DFT results

Within HSE06, the (001) face of Li2Cu2TiS4 (I-42m, no. 121) (thickness t = 5.6 Å) is found to have an E_surf of 0.37 J/m².

Within HSE06, the (110) face of Ti2RuRh (Fm-3m, no. 225) (thickness t = 4.3 Å) (remark: doubtful: it includes the strain energy of another functional's geometry) is found to have an E_surf of 2.14 J/m².

Within OFR2, the (0001) face of Ru (R-3m, no. 166) (thickness t = 10.7 Å) is found to have an E_surf of 2.75 J/m².

Within EAM (force field), the (100) face of Co2Pt2Ni3 (C2/m, no. 12) (thickness t = 12.0 Å) is found to have an E_surf of 2.50 J/m².